formula  space group  case  functional  remark  result
monoclinic ordered Bi₄Te₂.₅Se₀.₅  P2/m  -  PBE+D3(BJ)  -  mixing energy relative to Bi₄Te₃ and Bi₄Se₃ in the R3̄m structure -0.571 meV/atom
Pb3Sn2S5  C2/m  -  r2SCAN meta-GGA  -  cell parameter a 13.87 Å; unit cell dimension b 4.180 Å; length of lattice vector c 10.24 Å
Ga2AlAs3  P3m1  (11-20) surface, 8.0 Å film  PBE+D3(BJ)  doubtful: it includes the strain energy of another functional's geometry  surface energy 0.85 J/m2
trigonal Cu₂InGaO₄  P3̄m1  -  DFT (PBE)  -  G_Hill 41.74 GPa; VRH-averaged elastic modulus E 113.1 GPa; elastic stiffness c11 170.6 GPa; elastic stiffness c12 78.71 GPa; elastic stiffness c13 95.55 GPa; elastic stiffness c33 368.8 GPa